Computed values

[LC-ωPBE-D3(BJ)/SMD//B3LYP-D4 with no outer waters] aqueous conversion of [CoCl2(OH)(H2O)2]⁻ (trigonal bipyramidal, quartet) to [CoCl2(OH)(H2O)]⁻ (tetrahedral, quartet), balanced with H2O(l) (remark: not checked against measurements): standard Gibbs energy change at 25 °C = -18.6 kJ/mol
[rev-vdW-DF2 on r2SCAN+rVV10 geometries] single Ga atom on freestanding monolayer 1H-WS2 with one W and three adjacent S atoms removed from the upper face (remark: not checked against measurements; leaving the opening costs more): permeation barrier across the sheet, referenced to the lowest-energy site = 0.70 eV